Computed values

Crystal, Space group, Functional, Result
hexagonal SnNi2Ge, P-6m2, r2SCAN, energy width ΔE of the hyperbolic window 0.10 eV; avg. Im ε_inter for λ from 800 to 2500 nm 23
tetragonal AlTh2H4, I4/mcm, r2SCAN, reflectance at a wavelength of 450 nm 52 %; reflectance at a wavelength of 550 nm 59 %; reflectance at a wavelength of 633 nm 59 %; reflectance at a wavelength of 650 nm 59 %